A (111) film of CaSr3 (about 14 Å thick, with La for the outermost Ca) was studied in PBE, where its vacuum work function equals 2.75 eV. The (100) surface of Pd2Ni5 (C2/m) (4.2 Å film) was studied in LDA, where its average DOS within approximately ±0.2 eV of the Fermi level equals 1.883 states/eV per atom, its spin polarization P close to the Fermi level equals -72.82 % and its maximum site-projected spin moment equals 0.753 μB. Within CHGNet 0.3.0 (machine-learned potential), Si2CGe (No. 160) is found to have a V/N of 14.6 A^3/atom. Cd substituting for Mg in MgRuSn4 (I4/mcm) (1 in 4) was studied in PBE (remark: doubtful), where its average DOS within approximately ±0.4 eV of the Fermi level equals 0.252 states/eV per atom. a SnSiO4(1 0 0) slab (No. 31) (7.4 Å film) was studied in PBE+D3(BJ), where its ionisation energy equals 6.19 eV. Ba substituting for Sr in SrAl4 (I4/mmm) (1 in 5) was studied in r2SCAN, where its unit cell dimension a equals 4.465 Å, its c-axis lattice parameter equals 11.26 Å, its ⟨d⟩ from the doped site to its 16 NNs equals 3.516 Å and its relative change in mean atomic volume equals 1.249 %. Within optB86b-vdW, a RuSeTe(1 0 0) slab (No. 31) (5.9 Å film) (remark: doubtful: it includes the strain energy of another functional's geometry) is found to have a γ_surf of 1.42 J/m². Within PBEsol, Tl substituting for Sn (site 2 of 5) in Sn5Ge2Si3 (R3m) (6.67% Tl) is found to have a unit cell dimension a of 4.215 Å, a c-axis lattice parameter of 53.44 Å, a ⟨d⟩ from the doped site to its 4 NNs of 2.715 Å and a relative change in mean atomic volume of -0.079 %.